Computed values

At the anisotropic Eliashberg theory in r2SCAN level, NbTi3C2N2 [R-3m] (spin-orbit: if heavy) shows an anisotropic Eliashberg T_c (r2SCAN, with any spin-orbit correction) of 9.1 K.
At the anisotropic Eliashberg theory in r2SCAN level, Be2Ni2Y3Si4 [Immm] (spin-orbit: if heavy) shows an anisotropic Eliashberg T_c (r2SCAN, with any spin-orbit correction) of 0.0 K.
According to anisotropic Eliashberg theory in r2SCAN, V4BP3 [P63/mmc] (spin-orbit: if heavy) has an anisotropic Eliashberg T_c (r2SCAN, with any spin-orbit correction) of 0.1 K.
At the anisotropic Eliashberg theory in r2SCAN level, Tc2VTi [Fm-3m] (spin-orbit: if heavy) shows an anisotropic Eliashberg T_c (r2SCAN, with any spin-orbit correction) of 0.7 K.
At the anisotropic Eliashberg theory in r2SCAN level, CrB-type VB (spin-orbit: if heavy) shows an anisotropic Eliashberg T_c (r2SCAN, with any spin-orbit correction) of 0.0 K.
According to anisotropic Eliashberg theory in r2SCAN, Mo2InSe4 [R-3m] (spin-orbit: if heavy) has an anisotropic Eliashberg T_c (r2SCAN, with any spin-orbit correction) of 5.3 K.
At the anisotropic Eliashberg theory in r2SCAN level, In3S4 [C2/m] (spin-orbit: if heavy) shows an anisotropic Eliashberg T_c (r2SCAN, with any spin-orbit correction) of 3.0 K.
At the anisotropic Eliashberg theory in r2SCAN level, ZrNb3N3 [Pm-3m] (spin-orbit: if heavy) shows an anisotropic Eliashberg T_c (r2SCAN, with any spin-orbit correction) of 10.8 K.
At the anisotropic Eliashberg theory in r2SCAN level, Ba9O8 [I4/mmm] (spin-orbit: if heavy) shows an anisotropic Eliashberg T_c (r2SCAN, with any spin-orbit correction) of 0.0 K.
At the anisotropic Eliashberg theory in r2SCAN level, Al2B5 [C2/m] shows an anisotropic Eliashberg T_c (r2SCAN, with any spin-orbit correction) of 1.2 K.
At the anisotropic Eliashberg theory in r2SCAN level, MgLi2B4 [R-3m] (spin-orbit: if heavy) shows an anisotropic Eliashberg T_c (r2SCAN, with any spin-orbit correction) of 32.8 K.
At the anisotropic Eliashberg theory in r2SCAN level, BePd2Si [P21] (spin-orbit: if heavy) shows an anisotropic Eliashberg T_c (r2SCAN, with any spin-orbit correction) of 0.0 K.